Computed values

Calculations on an In atom (bonded to 6 O at 2.08 to 2.55 Å) in low-density amorphous structure of InGaZnO4 at 5.53 grams per cubic centimetre (pristine structure from quench run 1) with LAK on r2SCAN geometries (remark: such values missed their lab check, which had only other elements; a learned potential made the glass) yield a C_Q(¹¹⁵In) of -219 MHz.